monoclinic Ta4CN (C2/m) / r2SCAN / mass per unit volume: 15.30 g/cm3 / ΔE vs. competing phases: 46 meV/atom / crystal binding energy relative to isolated atoms: 8.15 eV/atom / density of states at the Fermi level: 0.38 per eV per atom
triclinic Er4Zr3O12 (P-1) / HSE06 (remark: 4f levels left out) / calculated bandgap: 5.84 eV